| Crystal | Symmetry | Functional | Energy of formation [eV/atom] |
|---|---|---|---|
| Hf2Zr2C3 | C2/c | r²SCAN | -0.96 |
| Sn3S2Cl2 | C2/m | optB86b-vdW | -0.78 |